First-principles data

With DFT-PBEsol, we obtain for tetragonal ZrCeBa2O6 (space group P4/mmm, tetragonal) (ε = +2.4% along [110], all other strain components zero) a mean NN distance of 2.305 Å, a min. Ba–1NN distance of 3.044 Å and a maximum first-shell bond length around barium of 3.085 Å. With DFT-PBE, we obtain for rhombohedral HfAl2BaO6 (space group R32, rhombohedral) (remark: doubtful: it includes the strain energy of another functional's geometry) a formation energy per atom of -2.79 eV atom⁻¹. With MACE-MPA-0 (machine-learned potential), we obtain for tetragonal NiPtRu2 (space group P4mm, tetragonal) (ε_biax = +1.2% in the (001) plane) an atomic volume of 13.8 Å3/atom. Calculations on a sheet of VSe2 (in-plane strain: +1%, biaxial) with DFT-PBEsol yield an IP of 5.57 eV. With DFT (LDA), we obtain for W (space group Im-3m) an incompressibility of 336 GPa. When it is measured, the bulk modulus is 300 GPa (single crystal, from single-crystal elastic constants). Calculations on orthorhombic RuSbAs (space group Pmn21, orthorhombic) (ε_biax = -1% in the (010) plane) with DFT-PBE yield an a-axis length of 3.092 Å, a unit cell dimension b of 6.527 Å, a c lattice constant of 5.693 Å, a density ρ of 8.605 g/cm³, a mean NN distance of 2.531 Å and a min. As–1NN distance of 2.472 Å. Measurements on unstrained RuSbAs (loellingite, Pnnm) find a density of 8.45 g/cm³ (298 K). With DFT (LDA), we obtain for SnGeS4 (space group P-3m1) an effective mass of electrons of 0.38 m0. With DFT (LDA), we obtain for AlN (ε_biax = -2.4% in the (0001) plane) a strain perpendicular to the (0001) plane of 1.415 %. Calculations on tetragonal Mo4VSi3 (space group I4/mcm, tetragonal) with DFT-PBE yield a largest single-site spin moment (m_max) of 0.000 μB. Calculations on hexagonal AlNbTiC (space group P-6m2, hexagonal) (+3% [0001] uniaxial strain) with DFT-PBEsol yield an a-axis length of 3.034 Å, a c lattice constant of 14.21 Å, a density ρ of 5.271 g/cm³, a mean NN distance of 2.319 Å, a min. Al–1NN distance of 2.915 Å and a maximum first-shell bond length around aluminum of 3.034 Å. With PET-OMat-S (machine-learned potential), we obtain for monoclinic In4TeSe2S (space group Cm, monoclinic) an atomic volume of 29.9 Å3/atom. With PET-OMat-S (machine-learned potential), we obtain for CuGe2 (space group I4/mcm) (started as Fmmm) an atomic volume of 16.3 Å3/atom.